First-principles data

compound; case; theory; remark; result
H_i defect in amorphous In-Ga oxide, cation ratio In:Ga = 1:1; 180-atom sample no. 4, Fermi level at the conduction band minimum, against ½H2; r²SCAN; "a learned potential made the glass; not checked against measurements; includes a lasting rearrangement of the glass"; formation energy at the most stable site (charge -1, as a hydroxyl beside two trapped electrons) -0.46 eV
H at an interstitial site in amorphous In-Ga-Zn oxide (In:Ga:Zn = 1:4:1 at. ratio); 174-atom sample no. 1, Fermi level at the conduction band minimum, against ½H2; r²SCAN; "a learned potential made the glass; not checked against measurements"; "formation energy at the most stable site (charge +1) -0.76 eV; formation energy at the most stable site (charge -1, counting only the hydride at -1) 0.18 eV"
missing oxygen atom in a low-density amorphous InGaZnO4 network of 5.53 g/cm³; 168-atom sample no. 6, Fermi level at the conduction band minimum, against ½O2; HSE; "a learned potential made the glass; not checked against measurements; corrected for the glass's own relaxation"; formation energy at the most stable site (charge +2) 2.43 eV
O vacancy in amorphous In–Ga–Zn–O with a cation ratio In:Ga:Zn of 2:3:1; 174-atom sample no. 6, Fermi level at the conduction band minimum, against ½O2; r²SCAN; "a learned potential made the glass; not checked against measurements"; "formation energy at the most stable site (charge +2) 1.84 eV; formation energy at the most stable site (charge 0) 2.68 eV"
interstitial H in amorphous Ga-Zn oxide (Ga:Zn = 1:5); 150-atom sample no. 6, Fermi level at the conduction band minimum, against ½H2; HSE; "a learned potential made the glass; not checked against measurements; includes a lasting rearrangement of the glass"; formation energy at the most stable site (charge -1, as a hydroxyl beside two trapped electrons) 0.46 eV
oxygen vacancy in amorphous indium–zinc oxide (In:Zn atomic ratio 2:1); 168-atom sample no. 3, Fermi level at the conduction band minimum, against ½O2; HSE06 (relaxed in HSE06); "a learned potential made the glass; not checked against measurements; corrected for the glass's own relaxation"; formation energy at the most stable site (charge +2) 1.35 eV
H_i defect in amorphous In-Ga oxide, cation ratio In:Ga = 3:1; 180-atom sample no. 7, Fermi level at the conduction band minimum, against ½H2; HSE06 (relaxed in HSE06); "a learned potential made the glass; not checked against measurements"; "formation energy at the most stable site (charge +1) -1.25 eV; formation energy at the most stable site (charge -1, counting only the hydride at -1) 1.00 eV"
H at an interstitial site in amorphous In-Ga-Zn oxide (In:Ga:Zn = 2:1:1 at. ratio); 171-atom sample no. 8, Fermi level at the conduction band minimum, against ½H2; HSE06 (relaxed in HSE06); "a learned potential made the glass; not checked against measurements; includes a lasting rearrangement of the glass"; formation energy at the most stable site (charge -1, as a hydroxyl beside two trapped electrons) -0.17 eV
H at an interstitial site in amorphous In-Ga-Zn oxide (In:Ga:Zn = 3:1:2 at. ratio); 168-atom sample no. 7, Fermi level at the conduction band minimum, against ½H2; HISS; "a learned potential made the glass; not checked against measurements"; "formation energy at the most stable site (charge +1) -1.04 eV; formation energy at the most stable site (charge -1, counting only the hydride at -1) 0.02 eV"
O vacancy in amorphous In–Ga–Zn–O with a cation ratio In:Ga:Zn of 3:2:1; mean over samples, Fermi level at the conduction band minimum, against ½O2; HSE; "a learned potential made the glass; not checked against measurements"; "formation energy at the most stable site (charge +2) 1.93 eV; formation energy at the most stable site (charge 0) 2.31 eV"
an O vacancy in amorphous In-Ga oxide (In:Ga = 1:2); 180-atom sample no. 4, Fermi level at the conduction band minimum, against ½O2; r²SCAN; "a learned potential made the glass; not checked against measurements"; formation energy at the most stable site (charge 0) 2.97 eV
O vacancy in amorphous In–Ga–Zn–O with a cation ratio In:Ga:Zn of 1:1:2; 162-atom sample no. 8, Fermi level at the conduction band minimum, against ½O2; HSE06 (relaxed in HSE06); "a learned potential made the glass; not checked against measurements"; "formation energy at the most stable site (charge +2) 2.54 eV; formation energy at the most stable site (charge 0) 2.47 eV"
H_i defect in amorphous In-Ga oxide, cation ratio In:Ga = 1:5; 180-atom sample no. 6, Fermi level at the conduction band minimum, against ½H2; HISS; "a learned potential made the glass; not checked against measurements; includes a lasting rearrangement of the glass"; formation energy at the most stable site (charge -1, as a hydroxyl beside two trapped electrons) -0.07 eV
H at an interstitial site in amorphous In-Ga-Zn oxide (In:Ga:Zn = 1:3:2 at. ratio); 168-atom sample no. 1, Fermi level at the conduction band minimum, against ½H2; HSE; "a learned potential made the glass; not checked against measurements; includes a lasting rearrangement of the glass"; formation energy at the most stable site (charge -1, as a hydroxyl beside two trapped electrons) -0.02 eV
H_i defect in amorphous Ga-Zn oxide, cation ratio Ga:Zn = 1:2; 156-atom sample no. 6, Fermi level at the conduction band minimum, against ½H2; HISS; "a learned potential made the glass; not checked against measurements"; "formation energy at the most stable site (charge +1) -0.26 eV; formation energy at the most stable site (charge -1, counting only the hydride at -1) -0.51 eV"
interstitial H in amorphous In-Ga-Zn oxide (In:Ga:Zn = 1:3:6); 154-atom sample no. 7, Fermi level at the conduction band minimum, against ½H2; HSE; "a learned potential made the glass; not checked against measurements"; "formation energy at the most stable site (charge +1) -0.56 eV; formation energy at the most stable site (charge -1, counting only the hydride at -1) 0.14 eV"
interstitial H in amorphous In-Ga-Zn oxide (In:Ga:Zn = 3:1:1); 168-atom sample no. 5, Fermi level at the conduction band minimum, against ½H2; HISS; "a learned potential made the glass; not checked against measurements"; "formation energy at the most stable site (charge +1) -0.83 eV; formation energy at the most stable site (charge -1, counting only the hydride at -1) 0.46 eV"
H at an interstitial site in amorphous In-Ga-Zn oxide (In:Ga:Zn = 1:1:4 at. ratio); 156-atom sample no. 2, Fermi level at the conduction band minimum, against ½H2; r²SCAN; "a learned potential made the glass; not checked against measurements; the trap may ionise in a larger cell; includes a lasting rearrangement of the glass"; formation energy at the most stable site (charge -1, as a hydroxyl beside two trapped electrons) 0.52 eV
an O vacancy in amorphous Ga-Zn oxide (Ga:Zn = 5:1); 174-atom sample no. 4, Fermi level at the conduction band minimum, against ½O2; DD-PBE0; "a learned potential made the glass; not checked against measurements"; "formation energy at the most stable site (charge +2) 5.11 eV; formation energy at the most stable site (charge 0) 2.64 eV"
O vacancy in amorphous In–Ga–Zn–O with a cation ratio In:Ga:Zn of 5:1:6; 162-atom sample no. 3, Fermi level at the conduction band minimum, against ½O2; r²SCAN; "a learned potential made the glass; not checked against measurements"; formation energy at the most stable site (charge +2) 1.18 eV
H at an interstitial site in amorphous In-Ga-Zn oxide (In:Ga:Zn = 4:2:3 at. ratio); 168-atom sample no. 4, Fermi level at the conduction band minimum, against ½H2; HISS; "a learned potential made the glass; not checked against measurements"; "formation energy at the most stable site (charge +1) -1.22 eV; formation energy at the most stable site (charge -1, counting only the hydride at -1) 0.25 eV"
H at an interstitial site in amorphous In-Ga-Zn oxide (In:Ga:Zn = 10:1:1 at. ratio); 177-atom sample no. 7, Fermi level at the conduction band minimum, against ½H2; HSE; "a learned potential made the glass; not checked against measurements"; "formation energy at the most stable site (charge +1) -1.41 eV; formation energy at the most stable site (charge -1, counting only the hydride at -1) 0.47 eV"
an O vacancy in amorphous Ga2O3; 180-atom sample no. 7, Fermi level at the conduction band minimum, against ½O2; HSE06 (relaxed in HSE06); "a learned potential made the glass; not checked against measurements; corrected for the glass's own relaxation"; formation energy at the most stable site (charge 0) 2.65 eV
interstitial H in amorphous In-Ga oxide (In:Ga = 2:1); 180-atom sample no. 6, Fermi level at the conduction band minimum, against ½H2; HISS; "a learned potential made the glass; not checked against measurements"; "formation energy at the most stable site (charge +1) -0.98 eV; formation energy at the most stable site (charge -1, counting only the hydride at -1) 0.41 eV; formation energy at the most stable site (charge -1, as a hydroxyl beside two trapped electrons) -0.51 eV"
an O vacancy in amorphous In-Ga-Zn oxide (In:Ga:Zn = 5:1:3); mean over samples, Fermi level at the conduction band minimum, against ½O2; HSE; "a learned potential made the glass; not checked against measurements"; "formation energy at the most stable site (charge +2) 1.42 eV; formation energy at the most stable site (charge 0) 2.41 eV"
oxygen vacancy in amorphous In2O3; 180-atom sample no. 7, Fermi level at the conduction band minimum, against ½O2; HSE; "a learned potential made the glass; not checked against measurements"; "formation energy at the most stable site (charge +2) 1.08 eV; formation energy at the most stable site (charge 0) 1.88 eV"
O vacancy in amorphous In–Ga–Zn–O with a cation ratio In:Ga:Zn of 2:1:2; 161-atom sample no. 5, Fermi level at the conduction band minimum, against ½O2; HSE06 (relaxed in HSE06); "a learned potential made the glass; not checked against measurements; corrected for the glass's own relaxation"; formation energy at the most stable site (charge +2) 1.76 eV
O vacancy in amorphous In–Ga–Zn–O with a cation ratio In:Ga:Zn of 1:2:1; 171-atom sample no. 7, Fermi level at the conduction band minimum, against ½O2; DD-PBE0; "a learned potential made the glass; not checked against measurements"; "formation energy at the most stable site (charge +2) 3.08 eV; formation energy at the most stable site (charge 0) 2.51 eV"
H_i defect in amorphous In-Zn oxide, cation ratio In:Zn = 1:5; 150-atom sample no. 4, Fermi level at the conduction band minimum, against ½H2; DD-PBE0; "a learned potential made the glass; not checked against measurements; includes a lasting rearrangement of the glass"; formation energy at the most stable site (charge -1, as a hydroxyl beside two trapped electrons) 0.13 eV
interstitial H in amorphous Ga-Zn oxide (Ga:Zn = 1:1); 162-atom sample no. 3, Fermi level at the conduction band minimum, against ½H2; HSE; "a learned potential made the glass; not checked against measurements; includes a lasting rearrangement of the glass"; formation energy at the most stable site (charge -1, as a hydroxyl beside two trapped electrons) -0.25 eV
interstitial H in amorphous In-Zn oxide (In:Zn = 5:1); 174-atom sample no. 3, Fermi level at the conduction band minimum, against ½H2; HSE; "a learned potential made the glass; not checked against measurements"; "formation energy at the most stable site (charge +1) -1.70 eV; formation energy at the most stable site (charge -1, counting only the hydride at -1) 0.82 eV"
O vacancy in amorphous In–Ga–Zn–O with a cation ratio In:Ga:Zn of 4:1:1; 174-atom sample no. 2, Fermi level at the conduction band minimum, against ½O2; HSE06 (relaxed in HSE06); "a learned potential made the glass; not checked against measurements"; formation energy at the most stable site (charge 0) 2.35 eV